Calculated properties

1. clean (0001) surface of ruthenium, band of the skeletal bend at C bonded to O, Ru and W (mixed with the skeletal bend at W bonded to four C and four Ru; the lower in wavenumber of 2 such; one mode per cell) at the reacting site after the step W(CO)5* → W(CO)4* + CO* (earlier: W(CO)6 dissociates at its bond to CO), 1.0 nm² per periodic cell: r2SCAN+rVV10 (remark: not checked against measurements; the product may have lower forms) integrated IR absorption intensity per cell, polarised along the surface normal 0.2 km/mol